* gas-phase reaction e + BBrI → BBr + I⁺ + 2e: PBE0-D3(BJ)//ωB97X-D3(BJ) (remark: not checked against measurements) thermodynamic threshold (T = 0 K) 12.68 eV
* gas-phase reaction [HfPh4]2 → 2 HfPh4: a collision-limit estimate on r2SCAN-D4//PBE0-D3(BJ) (remark: not checked against measurements; at the collision or kT/h limit) log10 of an upper bound on the high-pressure rate constant in s⁻¹ at 200 °C 13.0, log10 of an upper bound on the high-pressure rate constant in s⁻¹ at 300 °C 13.1
* gas-phase dissociative ionization e⁻ + TeH(iPr) → TeH + iPr⁺ + 2 e⁻: B2GP-PLYP-D3(BJ)//ωB97X-D3(BJ) (remark: not checked against measurements) thermodynamic threshold (T = 0 K) 9.36 eV
* substitutional Ti at a lattice site 2.2 Å below the stepped Rh(211) surface: RPBE on rescaled rev-vdW-DF2 geometries (remark: the same calculation in rev-vdW-DF2 missed its lab check on pure metals) substitution energy of Ti for Rh relative to bulk Ti and bulk Rh -2.65 eV, impurity segregation energy, E(this site) − E(same site type 4.5 Å deep) -0.47 eV
* OSG network (SiCOH) of composition Si30C10O55H30 with a third as many CH3 groups as silicon atoms, one Ne atom, at one cell's bottleneck, in a ring of 13 Si and 13 O atoms, centred 1.55 Å from the nearest atom of the undisturbed glass, closest contact Ne to H 2.25 Å: r2SCAN on r2SCAN+rVV10 geometries (remark: not checked against measurements; the glass is a bond-switching model) permeation barrier (highest point on the lowest-barrier path through the glass, relative to the free gas) 0.24 eV, diffusion barrier (highest point on the lowest-barrier path through the glass, relative to the lowest-energy site) 0.30 eV
* Si(100)-(2×1) with one OH and one H on each dimer, all OH on the same side of the dimer row, after replacing 3.4 OH per nm² by F, removal of one surface atom as SiF2(g), 1.18 nm² cell: r2SCAN+rVV10 (remark: not checked against measurements; an upper bound) removal energy at the easiest site found, with any ligands taken from the surface 5.36 eV
* amorphous InGaZnO4 (a-InGaZnO4), In atom (bonded to 6 O; to 5 O without the defect; 3.78 Å from the defect) at interstitial H (charge -1; as a hydroxyl; nearest metals In at 2.6 Å, Zn at 2.6 Å, Ga at 2.7 Å, Ga at 2.8 Å and In at 3.0 Å): LAK on r2SCAN geometries (remark: such values missed their lab check, which had only other elements; a learned potential made the glass; metals trap two of the electrons, and in HSE06 such forms are almost never as stable as charge +1; includes a lasting rearrangement of the glass) nuclear quadrupole interaction constant C_Q(¹¹⁵In) 283 MHz
* amorphous HfO2 on an amorphous In2O3 substrate, O atom (bonded to 3 In at 2.08 to 2.17 Å; 6.4 Å into the amorphous In2O3 from the interface) in a stack: HSE06 ΔSCF (remark: atoms' shifts narrowly missed their lab check; one small model of the interface) O 1s binding energy shift relative to the average inside the amorphous In2O3 0.00 eV
* an intermediate of the gas-phase insertion TiI4 + SiH2 → Ti(SiH2I)I3, singlet, with both the old and the new bonds: PBE0-D3(BJ)//ωB97X-D3(BJ) (remark: not checked against measurements) ΔH_298 with respect to the isolated reactants -147.4 kJ mol⁻¹
* amorphous HfO2 with 6.7 OH/nm², methoxo(methyl)bis(methylcyclopentadienyl)hafnium adsorbed on a full inhibitor layer of aniline (bound by aniline + OH* → C6H6N* + H2O; 4.2 per nm²), less one molecule per cell,, 1.19 nm² cell, gas at 10 Pa: transition-state theory on r2SCAN+rVV10 (remark: not checked against measurements; one patch of a glass that a learned potential made; with estimated vibrations) log10(equilibrium coverage) of the molecularly adsorbed species at 250 °C, as a fraction of sites and with reactions neglected -7.0
* wurtzite GaN with 12.5% Li and 25% Ti on the cation sublattice, stress-free, one quasi-random Ga30Ti12Li6N48 cell, single domain: LDA (remark: not checked against measurements; functionals disagree widely) piezoelectric tensor element e33 1.52 C/m2
* bare Ge(001)-2×1, band of the antisymmetric Si-H stretch of SiH2 bonded to Ge and Si (one mode per cell) at the reacting site after the step Si2H6(g) → Si2H5* + H* (at neighbouring atoms of two dimers in one row (bare Ge and bare Ge)), 2.6 nm² cell: rev-vdW-DF2 (remark: the product may have lower forms) average interatomic distance in the bonds that stretch 1.498 Å